MS-PBEl run on tetragonal CaMgSb (space group I4/mmm) finished: near-Fermi-level density of states (DOS, window half-width ≈ 0.2 eV) = 0.219 states/eV per atom
HLE17 run on B5P2AsSb2 (space group C2) finished: orientationally averaged effective hole mass (harmonic average) = 0.320 m_0
DFT-HSE06 run on tetragonal TiCoAl5 (space group P4/mmm) finished: near-Fermi-level density of states (DOS, window half-width ≈ 0.2 eV) = 0.263 states/eV per atom, Hill shear modulus = 80.05 GPa, aggregate Young's modulus Y (VRH) = 197.8 GPa, C11 = 255.2 GPa, C12 = 50.97 GPa, C13 = 63.28 GPa
DFT-HSE06 run on Ti3Fe2Zn (space group P4/mmm), at 5 GPa finished: calculated band gap E_g = 0.0 eV
DFT-r2SCAN run on MgZnGeS4 (space group I-4) finished: calculated smallest valence-to-conduction band gap at the same k-point = 2.902 eV
DFT (LDA) run on BaGeO3 (space group R-3), -0.5% biaxial strain in the (11-20) plane finished: calculated band gap E_g = 3.4 eV
DFT (LDA) run on orthorhombic SnSi3 (space group Pmmn), under biaxial strain of -0.75% in the (010) plane finished: V/N = 23 Å³ per atom
r2SCAN+rVV10 run on InGeS (space group R-3m) finished: minimum optical phonon frequency ω_min at the Γ point (imaginary modes negative) = 43.42 cm-1
mTASK run on trigonal Zn4SSe3 (space group P3m1), P = 3 GPa finished: calculated band gap E_g = 3.3 eV
LDA+SOC run on trigonal HfSnSe3Te (space group P3m1) finished: near-Fermi-level density of states (DOS, window half-width ≈ 0.2 eV) = 0.144 states/eV per atom
vdW-DF2 run on orthorhombic GaAlTe2Se (space group Cmc2_1) finished: E_form = -0.5 eV per atom
PET-OMAD-S (machine-learned potential) run on cubic RhSi2 (space group Fm-3m) finished: Hill shear modulus = 35.55 GPa, aggregate Young's modulus Y (VRH) = 99.50 GPa, C11 = 192.0 GPa, C12 = 151.8 GPa, C44 = 52.08 GPa, Poisson's ratio (Hill) = 0.400
MS2 run on zinc blende CuO, uniaxial strain ε = +2.4% along [110] finished: near-Fermi-level density of states (DOS, window half-width ≈ 0.2 eV) = 1.146 states/eV per atom, average v_F = 2.830 10⁵ m/s
RPA@r2SCAN run on cubic CoPdSi (space group F-43m) finished: E_form = -0.3 eV per atom
WC run on monoclinic La4Ga2Si3Ge3 (space group C2) (remark: doubtful: it includes the strain energy of another functional's geometry) finished: E_form = -0.7 eV per atom
RS-DDH run on tetragonal Sr2SiO4 (space group I4/mmm), at the lattice parameters of Ca2SiO4 finished: calculated smallest valence-to-conduction band gap at the same k-point = 6.914 eV
DFT-PBEsol run on tetragonal AuNi2In (space group I-4m2) finished: V/N = 14 Å³ per atom
r2SCAN+rVV10 run on tetragonal Zr4NiCo (space group I422) finished: near-Fermi-level density of states (DOS, window half-width ≈ 0.2 eV) = 1.118 states/eV per atom
EV93 run on rhombohedral Al3B2As4Sb (space group R3m) finished: near-Fermi-level density of states (DOS, window half-width ≈ 0.2 eV) = 0.046 states/eV per atom
PET-OMat-S (machine-learned potential) run on tetragonal Sc2TiMnAu8 (space group I4/mmm) finished: E_form = -0.6 eV per atom
mTASK run on cubic Mg2GeO4 (space group Fd-3m) finished: calculated band gap E_g = 5.4 eV; vs experimental value: Mg2GeO4 (spinel, Fd-3m): optical gap = 5.1 eV (film, spectroscopic ellipsometry)
DFT-PBEsol run on rhombohedral In3Al2AsSb4 (space group R3m), under biaxial strain of -1% in the (0001) plane finished: minimum optical phonon frequency ω_min at the Γ point (imaginary modes negative) = 26.64 cm-1
DFT-r2SCAN run on tetragonal RbLiTeO4 (space group I-4) (remark: doubtful) finished: orientationally averaged effective hole mass (harmonic average) = 4.160 m_0
r2SCAN+D3(BJ) run on rhombohedral AlTe (space group R-3m) finished: static refractive index n(0) averaged over directions = 2.653, birefringence (n_e − n_o) = -0.331
DFT-HSE06 run on orthorhombic La2Ag3AuSi4 (space group C222) finished: calculated band gap E_g = 0.0 eV
DFT-r2SCAN run on trigonal HfSn2O6 (space group P-31m) finished: minimum optical phonon frequency ω_min at the Γ point (imaginary modes negative) = 104.8 cm-1, average high-frequency dielectric constant = 4.209, static refractive index n(0) averaged over directions = 2.052
TM run on trigonal Zr2S3Te (space group P3m1), under biaxial strain of +1% in the (0001) plane, other dimensions fixed finished: near-Fermi-level density of states (DOS, window half-width ≈ 0.2 eV) = 0.243 states/eV per atom
M06-SX run on Ta2Pb (space group I4/mmm) finished: calculated band gap E_g = 0.0 eV
PET-OMAD-S (machine-learned potential) run on Ba2CaSeO6 (space group Fm-3m) finished: κ_l,avg (300 K) = 5.677 W/(m K), isotropic average of the lattice thermal conductivity tensor at 300 K in the absence of isotopic disorder = 5.758 W/(m K)
DFT-HSE06 run on monoclinic Cd6SSe2Te3 (space group Pm) finished: calculated band gap E_g = 1.3 eV
DFT (LDA) run on orthorhombic Ta3NbCo2 (space group Fmm2) finished: calculated band gap E_g = 0.0 eV
rev-vdW-DF2 run on cubic Ag7P (space group Fm-3m) (remark: doubtful) finished: near-Fermi-level density of states (DOS, window half-width ≈ 0.2 eV) = 0.290 states/eV per atom